Simulation summary

PBEsol gives Mg2Ni3As [R-3m] a calculated band gap E_g of 0.00 eV. SCAN+rVV10 predicts that GeSbSe₃ [R3m] has a calculated band gap E_g of 0.00 eV.